First-principles data

## Zr₆Sc₂₁N₂₆ in #166
r2SCAN results
energy of formation: -2.13 eV/atom

## Nd₂La₂O₅ in #12
r2SCAN results
energy of formation: -3.24 eV/atom

## PH₂F₃ in #44
r2SCAN+rVV10 results
energy of formation: -1.71 eV/atom

## Al₂MgTe₄ in #25
r2SCAN+rVV10 results
energy of formation: -0.63 eV/atom

## BaSn₂O₆H₆ in #148
r2SCAN results
energy of formation: -1.39 eV/atom

## AcKO₂ in #14
r2SCAN+rVV10 results
energy of formation: -2.71 eV/atom

## SnIn₂BeAs₂P₂ in #42
r2SCAN results
energy of formation: -0.30 eV/atom

## FeMoN2 in P63/mmc
r2SCAN results
energy of formation: -0.40 eV/atom

## BeBPS in #31
HSE06 results
energy of formation: -0.67 eV/atom

## Ti₂O₆Te in #1
r2SCAN+rVV10 results
energy of formation: -2.60 eV/atom

## Ni₇GeO₁₂ in #146
r2SCAN+U results
energy of formation: -1.13 eV/atom

## ScSe₂ in #12
r2SCAN results
energy of formation: -1.54 eV/atom

## Ni₄LiO₅ in #87
r2SCAN results
energy of formation: -1.30 eV/atom

## Pd4Cu3H3 in R3
r2SCAN+rVV10 results
energy of formation: -0.05 eV/atom

## Ga₄ZnSe₅ in #164
r2SCAN results
energy of formation: -0.68 eV/atom

## ZnBe3Te4 in I-43m
r2SCAN results
energy of formation: -0.48 eV/atom